Crystal	Space group	Method	Remark	Enthalpy of formation [eV/atom]
GaSeF	P63mc	PET-MAD-S 1.6 (machine-learned potential)	-	-1.31
La₂AsSe	#69	BEEF-vdW	-	-1.83
MoW₄Ta₂	#166	DFT-r2SCAN	-	-0.12
AlAu₂BO₄	#82	RPA@r2SCAN	-	-1.53
WSbBi	#12	r2SCAN+rVV10	-	0.25
CdCaBaP₂	#36	SG4	-	-0.93
ZnPd2In	P4/mmm	GAM	-	-0.59
Cu₅Ag	#189	RPA@r2SCAN	-	0.07
HgCu₂SiSeTe₃	#9	DFT-r2SCAN	-	-0.10
Pt₆IrMn	#139	DFT-PBEsol	-	-0.14
ordered In₀.₇₅Ga₀.₂₅Se	#156	PET-OMat-S+D3(BJ) (machine-learned potential)	-	-0.49
CrMgCl₆	#148	DFT-r2SCAN	doubtful: it includes the strain energy of another functional's geometry	-1.44
W₃Se₅Te	#8	HSE06+D3(BJ)	doubtful: it includes the strain energy of another functional's geometry	-0.50
AgPd₂Ba₂	#15	DFT (LDA)	-	-0.50
CrNa₃F₆	#163	DFT-PBEsol	-	-2.75
ReSrTeO₆	#149	DFT-PBEsol	-	-1.77